When the (100) surface of Mg₂S₂SeZn in Cmc2₁, No. 36 is calculated with r2SCAN meta-GGA, the specific surface energy is 0.49 J/m^2. We ran a dielectric-dependent hybrid + SOC on CaZrₓGe₁₋ₓO₃ (x = 0.5)/silver niobate, pseudomorphic on CaZr₀.₅Ge₀.₅O₃(001) (remark: this method failed a lab check: barrier for electrons) and found that its CBO (AgNbO₃ − CaZr₀.₅Ge₀.₅O₃) is -3.00 eV. When Hf₃LiRe₂ in P-3m1, No. 164 is calculated with r2SCAN, for its lowest face, the E_surf is 1.75 J/m^2 and the workfunction ϕ is 3.11 eV. We ran r2SCAN with HSE06 band edges on the scandium/SiGe (001) interface and found that its n-type Schottky barrier is 0.252 eV and its p-type Schottky barrier is 0.782 eV. When B1 sodium iodide (100) on top of orthorhombic barium disilicate (100) is calculated with r2SCAN+rVV10, the work per unit area to separate the interface into two free surfaces is 0.394 J/m^2, the d_min (film–substrate) is 2.34 Å and the interface dipole (ID) is 2.62 eV. When P-3m1 HfS2(0001) on I41/amd TiO2(101) is calculated with r2SCAN+rVV10 with HSE06 band edges, the VBO (HfS₂ − TiO₂) is 1.61 eV and the CBO (HfS₂ − TiO₂) is -0.132 eV. When Mg on CdSe(0001) is calculated with r2SCAN meta-GGA, the interface energy per unit area is -1.32 J/m^2. We ran r2SCAN+rVV10 with HSE06 band edges on P41212 TeO2(101) on P42/mnm MgSb2O6(001), fit 3 and found that its VBO (TeO₂ − MgSb₂O₆) is 0.0800 eV and its CBO (TeO₂ − MgSb₂O₆) is 0.933 eV.